Calculated properties

Q: What does transition-state theory on CCSD(T)//PBE0-D3(BJ) give for the gas-phase reaction ZnH(NiPr2) → ZnH2 + iPrN=CMe2 (remark: not checked against measurements)?
A: The log10 k∞ (s⁻¹) at 200 °C is -4.5, the log10 k∞ (s⁻¹) at 300 °C is -1.4 and the log10 k∞ (s⁻¹) at 400 °C is 0.9.